When the V_N-Fe_Ga associate in wurtzite GaN (P63mc, #186) (charge +3, spin 5/2, about C3v symmetry, nucleus: Ga with 4 N at 1.93 to 1.97 Å, 3.29 Å from the atom with the most spin, mean of 6 alike) is calculated with DD-PBE0 on HSE06 geometries (remark: the sign means little, as η is near 1), the e²qQ/h for ⁶⁹Ga is 9.13 MHz. We ran PBEsol on HSE06 geometries on Co_Ga in ZnGaInO4 (P2/m, #10) (Ga and Zn ordered in rows, charge +1, spin 3/2, about Cs symmetry, nucleus: Ga with 5 O at 1.86 to 2.14 Å, 3.32 Å from the atom with the most spin, mean of 2 alike) (remark: the ground state is unsure; the sign means little, as η is near 1) and found that its e²qQ/h for ⁶⁹Ga is -9.18 MHz. We ran r2SCAN on HSE06 geometries on N on O's site next to interstitial H in β-Ga2O3 (C2/m) (charge +1, spin 1/2, on the O site with 3 Ga at a mean 1.87 Å, about C1 symmetry, nucleus: Ga with 4 O at 1.81 to 1.88 Å, 3.4 Å from the atom with the most spin) (remark: this charge is never the stable one) and found that its e²qQ/h for ⁶⁹Ga is -23.3 MHz and its atomic spin population (Voronoi partitioning) is -0.001 electrons.